VHf3NbC5, (010) surface slab, film thickness ~9 Å, plane indexed on the ordered lattice, Ti replacing the outermost Nb atoms by HISS -> electron work function 4.04 eV
Ba2Pt3PdGe4 in P-4m2, no. 115, neutral platinum vacancy defect (4-fold site), vs. pure elements, 30 atoms/cell by DFT (PBEsol) -> defect formation energy 1.58 eV